Ba3H5Br (Cmcm) by DFT-r2SCAN => hole mass (along a) 0.64 m_e, hole mass (along c) 0.98 m_e, hole mass (along b) 4.9 m_e
Ba2UCu2As4 (C2/m) by r2SCAN+rVV10 => net magnetic moment 0.00 μB/atom
MgSc2V2O8 (C2) by r2SCAN+U => net magnetic moment 0.15 μB/atom
C16H11Cl4CsO6 (P-1) by r2SCAN+rVV10 => electrons per atom (filled shells, Cs 5p) 6.0, band centre from the valence band top (filled shells, Cs 5p) -6.16 eV, electrons per atom (filled shells, H 1s) 0.6, band centre from the valence band top (filled shells, H 1s) -6.01 eV, electrons per atom (filled shells, C 2p) 2.5, band centre from the valence band top (filled shells, C 2p) -5.34 eV
K4TeO5 (I4) by DFT-r2SCAN => nearest neighbours (Te–O) 1.86 Å, nearest neighbours (K–O) 2.61 Å
Rb3Bi2NpSe6 (C2/m) by r2SCAN+rVV10 => volume 31.8 Å³/atom
BaMgGaGe2 (I-4m2) by DFT-r2SCAN (remark: metallic, and in good metals electrons carry most of the heat) => bulk over shear modulus 2.09, longitudinal sound speed 3.89 km/s, transverse sound speed 2.10 km/s, mean sound speed 2.34 km/s, Debye temperature 242 K, minimum lattice thermal conductivity 0.54 W/(m K)
gaspéite (nickelous carbonate) by r2SCAN+U => shear modulus 77.4 GPa, Young's modulus 197 GPa, Poisson ratio 0.27, density 4.38 g/cm³, hydrostatic bulk modulus 140 GPa, universal anisotropy index 0.70; vs lab value: density 4.389 g/cm³ (rhombohedral), bulk modulus 131 GPa
CaPtGe (Pnma) by DFT-r2SCAN => resistivity times mean free path along worst axis 24.8 ×10⁻¹⁶ Ω m²
Y2TiRh4Ge3 (P-4m2) by DFT-r2SCAN => states at the Fermi level per eV per atom of its element (Y 4d) 0.57, states at the Fermi level per eV per atom of its element (Ti 3d) 1.12, states at the Fermi level per eV per atom of its element (Rh 4d) 0.32, states at the Fermi level per eV per atom of its element (Ge 4s) 0.038, states at the Fermi level per eV per atom of its element (Ge 4p) 0.32
MgTi2S4 (C2/m) by DFT-r2SCAN => site moments (Ti) 0.74 μB
Ba4As2S (I-42d) by r2SCAN+rVV10 shifted to the HSE06 gap => refractive index at long wavelengths 2.73, electronic permittivity 7.43, refractive index at 589 nm 3.37, birefringence at long wavelengths 0.080, birefringence at 589 nm 0.336, onset of direct absorption at 1 per μm 1.83 eV
Rb3Sr2PaTe6 (C2/m) by r2SCAN+rVV10 => mean Bader basin volume (Rb) 30.4 Å³, mean Bader basin volume (Sr) 20.8 Å³, mean Bader basin volume (Pa) 22.4 Å³, mean Bader basin volume (Te) 53.9 Å³
Sr2GeF8 (C2/m) by DFT-r2SCAN => formation energy -3.56 eV/atom
Ag5AlCl8 (I-4m2) by DFT-HSE06 => calculated least direct gap 3.22 eV, calculated band gap with spin-orbit coupling 3.16 eV
CuPd5Se8 (F-43m) by DFT-r2SCAN => formation energy -0.32 eV/atom
La5Pb3Sb (P63/mcm) by DFT-r2SCAN => calculated band gap with spin-orbit coupling 0.00 eV
FrBaAsSe4 (P21/m) by r2SCAN+rVV10 => band centre from the valence band top (filled shells, Se 4p) -1.64 eV
CsSbH2Cl8 (P-1) by r2SCAN+rVV10 => bulk over shear modulus 1.71, longitudinal sound speed 2.63 km/s, transverse sound speed 1.51 km/s, mean sound speed 1.67 km/s, Debye temperature 169 K, minimum lattice thermal conductivity 0.36 W/(m K)
V4NiGa (Cmmm) by DFT-r2SCAN => mean Bader basin volume (V) 11.9 Å³, mean Bader basin volume (Ni) 14.3 Å³, mean Bader basin volume (Ga) 14.8 Å³
La2Ru3 (Cmce) by DFT-r2SCAN => states at the Fermi level per eV per atom of its element (La 5d) 0.25, states at the Fermi level per eV per atom of its element (La 4f) 0.028, states at the Fermi level per eV per atom of its element (Ru 4d) 0.50
Ta3Mo(PO4)6 (R3) by r2SCAN+U => electron mass (in the ab plane) 6.3 m_e, electron mass (along c) 6.4 m_e
SnNb(PO4)2 (C2/m) by DFT-r2SCAN => mean electron effective mass 5.90 m_e
Ba2SrPd2 (Immm) by DFT-r2SCAN => permittivity at 633 nm (ε1) -0.33, permittivity at 633 nm (ε2) 10